formula  symmetry  method  fraction of the lattice thermal conductivity due to wave-like tunneling at room temperature with the HSE06 hybrid functional [%]  ratio of maximum to minimum directional lattice thermal conductivity at room temperature from the Boltzmann transport equation with HSE06  HSE06-BTE phonon thermal conductivity at room temperature, minimised over all directions [W/(m K)]  mean relative phonon linewidth at room temperature (HSE06) [%]  direction-averaged lattice thermal conductivity κ<sub>lat</sub> at room temperature from the HSE06 phonon BTE [W/(m K)]
TlBaLaSc2Se2S4  P-1  Boltzmann equation in the hybrid HSE06  33  1.74  0.61  4.3  0.79